Calculated properties

Cu₄AgCa (I4̄m2, #119)
functional: PBEsol
computed band gap: 0.0 eV